Task: estimate the PBEsol result for a Sn adatom on W(100) (remark: the same calculation in r2SCAN+rVV10 missed its lab check on metal adatoms).
Answer: adsorption energy from the free atom (negative if bound) -5.544 eV

Q: What does r2SCAN+rVV10 give for a single Au adatom on Rh(111) with both in-plane lattice constants reduced by 3% (remark: this method missed its lab check on metal adatoms; the slab's magnetism may be an artefact)?
A: The adsorption energy from the free atom (negative if bound) is -3.385 eV.

Task: estimate the PBEsol result for a single W adatom on Au(111) with both in-plane lattice constants reduced by 1.5% (remark: the same calculation in r2SCAN+rVV10 missed its lab check on metal adatoms; the adatom is metastable, as it's lower once it enters or rearranges the surface).
Answer: adsorption energy from the free atom (negative if bound) -3.481 eV

Q: What does RPBE give for the Mo monomer on Al(111) with a quarter of the first-layer atoms replaced by Ag (remark: the same calculation in r2SCAN+rVV10 missed its lab check on metal adatoms; a lower site may have been missed; the adatom is metastable, as it's lower once it enters or rearranges the surface; functionals disagree on its spin; the added element's arrangement is assumed)?
A: The adsorption energy from the free atom (negative if bound) is -2.388 eV.

Task: estimate the PBEsol result for one Mo atom adsorbed on Cu(111) containing 25 at.% Mo in the topmost layer (remark: the same calculation in r2SCAN+rVV10 missed its lab check on metal adatoms; functionals disagree on its spin; the added element's arrangement is assumed).
Answer: adsorption energy from the free atom (negative if bound) -5.062 eV

Task: estimate the RPBE result for a single Ti adatom on Mo(110) under 3% of biaxial compression (remark: the same calculation in r2SCAN+rVV10 missed its lab check on metal adatoms).
Answer: adsorption energy from the free atom (negative if bound) -4.675 eV

Q: What does rev-vdW-DF2 give for a lone antimony adatom on monolayer WS2 (remark: not checked against measurements; a closer site of lower spin may have been missed)?
A: The adsorption energy from the free atom (negative if bound) is -0.290 eV.

Q: What does RPBE give for a Pb adatom on Ru(10-10) (remark: the same calculation in r2SCAN+rVV10 missed its lab check on metal adatoms; the program warned about an electronic state; the slab's magnetism may be an artefact)?
A: The adsorption energy from the free atom (negative if bound) is -4.071 eV.